Simulation summary

Crystal, System, Theory, Remark, (+1/0) charge transition level above the VBM of amorphous In2O3 [eV]
In on Hf's site near the interface of amorphous HfO2 on amorphous In2O3, "0.4 Å into the amorphous HfO2 from interface 1, at a site bonded to 6 O", TASK, one site in one model; a metastable level in HSE06; involves a charge at which the stack's own anions bond to each other; the same calculation in HSE06 missed its lab check, 0.70